DFT results

In1 Pd7 S2 (I4/mmm, no. 139); r2SCAN meta-GGA; hyperbolic window width 0.00 eV; mean imaginary dielectric constant ε₂ due to interband transitions at wavelengths of 800 to 2500 nm 40
Al2 Sr2 Zn15 (R-3m, no. 166); r2SCAN meta-GGA; hyperbolic window width 0.00 eV; mean imaginary dielectric constant ε₂ due to interband transitions at wavelengths of 800 to 2500 nm 64
Al3 Ba2 Pd4 (Cmce, no. 64); r2SCAN meta-GGA; hyperbolic window width 0.00 eV; mean imaginary dielectric constant ε₂ due to interband transitions at wavelengths of 800 to 2500 nm 38
Mg4PdAg (P4/mmm); r2SCAN meta-GGA; hyperbolic window width 0.00 eV; mean imaginary dielectric constant ε₂ due to interband transitions at wavelengths of 800 to 2500 nm 29
Bi1 In1 Sn2 (Pmmn, no. 59); r2SCAN+rVV10; hyperbolic window width 0.00 eV; mean imaginary dielectric constant ε₂ due to interband transitions at wavelengths of 800 to 2500 nm 67
Al2 Ca1 Cu2 (I4/mmm, no. 139); r2SCAN meta-GGA; hyperbolic window width 0.00 eV; mean imaginary dielectric constant ε₂ due to interband transitions at wavelengths of 800 to 2500 nm 28
Al3 Ga1 Mg1 (P21/m, no. 11); r2SCAN meta-GGA; hyperbolic window width 0.00 eV; mean imaginary dielectric constant ε₂ due to interband transitions at wavelengths of 800 to 2500 nm 92
Ag8 Ga1 In2 (C2/m, no. 12); r2SCAN meta-GGA; hyperbolic window width 0.00 eV; mean imaginary dielectric constant ε₂ due to interband transitions at wavelengths of 800 to 2500 nm 36